Formula, Space group, Case, Theory, Remark, Result, expt.
defect chalcopyrite CdIn2Se4, I-4, "neutral Se vacancy, Se-rich", r²SCAN+rVV10, -, defect formation energy 2.3 eV, -
rhombohedral Sc8C3N, "R-3m, #166", interstitial N (N(i)), DFT (r2SCAN), -, binding energy (BE) of one additional N atom 4.05 eV; excess volume of the cell with one added N atom over the pristine cell -5.0 Å³; M_tot(host cell + one N atom) − M_tot(host cell) 0.00 μ_B, -
monoclinic BaB2S4, "Cc, #9", Ag interstitial defect (Ag(i)), r²SCAN+rVV10, -, binding energy (BE) of one additional Ag atom -2.19 eV; excess volume of the cell with one added Ag atom over the pristine cell 18.1 Å³; M_tot(host cell + one Ag atom) − M_tot(host cell) 1 μ_B, -
Sr2GaRuO6, C2/m, -, DFT (r2SCAN), -, atomic volume 12 Å3/atom, -
cubic OsTe2, "Pa-3, #205", -, DFT (r2SCAN), -, formation energy from the elements -0.1 eV per atom, -
monoclinic PtIn, "C2/m, #12", -, DFT (r2SCAN), -, compression modulus 146 GPa, -
TlSmTe2, R-3m, -, r²SCAN+rVV10, -, density 7.22 g cm⁻³; energy relative to the most stable decomposition products -41 meV/atom, "density 7.08 g/cm³ (α-NaFeO2 type, X-ray density)"
cubic Hf2OsRh, "Fm-3m, #225", -, DFT (r2SCAN), -, atomic volume 17 Å3/atom, -
triclinic PtHg7As16, "P-1, #2", -, r²SCAN+rVV10, -, net spin moment 0.0 Bohr magnetons per atom, -
Zr8C4O3, R-3m, -, DFT (r2SCAN), -, formation energy from the elements -1.8 eV per atom, -
BiSnSe2Br, Pnma, -, r²SCAN+rVV10, -, formation energy from the elements -0.5 eV per atom, -
monoclinic InGa3N4, "Cm, #8", Mn on the Ga site (MnGa), "derived from HSE06, and from the study of a defect (r²SCAN, against HSE06's band edges)", -, absolute energy offset of the manganese acceptor level from the closer of the valence and conduction band edges 0.44 eV, -
hexagonal Nb3AsTe3(22-41) surface, "P63/m, #176", -, DFT (r2SCAN), -, surface formation energy 0.8 J/m^2, -
A-type Y2O3, P-3m1, -, hybrid DFT (HSE06), -, calculated min. direct gap 6.03 eV; calculated E_g (with SOC) 5.74 eV, "Y2O3 (Ia-3): band gap 5.6 eV (approximate); Y2O3 (cubic, Ia-3): band gap 5.6 eV"
TmAgMo2O8, P2/c, -, an optimally tuned hybrid (PBE-based), 4f levels left out, calculated lowest direct band gap minus fundamental band gap from the optimally tuned hybrid 0.20 eV; tuned short-range Hartree–Fock exchange fraction 39.3 %; spread Ω of the Wannier function used in the optimal tuning 0.85 Å², -
zinc-blende GaAs, F-43m, Li on Ga's site, the study of a defect in DD-RSH-CAM (with r²SCAN's lattice and size correction), -, depth of the deepest CTL from the closest band edge (DD-RSH-CAM functional) 0.52 eV, -
tetragonal GdVO4, "I41/amd, #141", -, hybrid DFT (HSE06), -, calculated band gap 4.6 eV, -
NaCa4B3N6, Im-3m, start: r²SCAN, GW (G₀W₀@r²SCAN), -, calculated band gap 4.0 eV, -
tetragonal ReBe16Sn15As32, "P-4, #81", -, DFT (r2SCAN), -, atomic volume 22 Å3/atom, -
monoclinic Au5GeO4, "P21/c, #14", -, hybrid DFT (HSE06), -, net spin moment 0.0 Bohr magnetons per atom, -
YTiP, P4/nmm, (001) surface, r²SCAN+rVV10, -, surface formation energy 1.2 J/m^2, -
cubic PbLa3I3(2 1 0) surface, "I4132, #214", -, DFT (r2SCAN), -, surface formation energy 0.5 J/m^2, -
tetragonal AcNbO4, "I41/a, #88", -, "r²SCAN, of the electrons alone, at long wavelengths", -, linear birefringence 0.040; RI 2.006, -
rhombohedral La2FeAlO6, "R-3, #148", -, r²SCAN+U, -, formation energy from the elements -3.3 eV per atom, -
rhombohedral CuFeO3(0001) surface, "R-3, #148", -, r²SCAN+U, -, surface formation energy 1.2 J/m^2, -
hexagonal Hf9W4Ni, "P63/mmc, #194", -, DFT (r2SCAN), -, density 14.47 g cm⁻³; energy relative to the most stable decomposition products -8 meV/atom; cohesive energy per atom 6.85 eV per atom; electronic DOS g(E_F) 0.91 per eV per atom, -
Cd2SeS, P3m1, -, r²SCAN+D4, -, net spin moment 0.0 Bohr magnetons per atom, -
defect chalcopyrite ZnGa2Te4, -, -, a fit to the RPA's screening (on r²SCAN's bands), -, screening wave vector 1.16 Å⁻¹, -
rhombohedral TaAl15Sb12As4, "R3m, #160", -, r²SCAN+rVV10, -, density 4.40 g cm⁻³; energy relative to the most stable decomposition products 117 meV/atom; cohesive energy per atom 3.66 eV per atom, -
Mg4O3(OH)2, P-3m1, -, hybrid DFT (HSE06), -, calculated min. direct gap 6.23 eV, -
orthorhombic CuIn3Sb2Te2, "Fmm2, #42", -, HSE06+D3, -, atomic volume 31 Å3/atom, -
tetragonal BaInAlTe4, "P4/nbm, #125", -, r²SCAN+rVV10, -, compression modulus 24 GPa, -